MACE-MPA-0 (machine-learned potential) predicts that Sn4P7N (R3) (remark: doubtful: the cell and its end members may not have kept one structure) has a mixing enthalpy with respect to Pa3̄ SnN₂ and Pa3̄ SnP₂ of 20.35 meV atom⁻¹.